{"formula": "Bi at the Σ9 symmetric tilt boundary with GB plane (114) and tilt axis [11̄0] in bcc Mo", "case": "substituting on the most compressed Mo site, one solute atom per 0.84 nm²", "xc": "r2SCAN meta-GGA", "remark": "this method missed its lab check", "E_seg vs. substitutional solute in bulk Mo (E_seg < 0: segregation favored) [eV]": -0.70}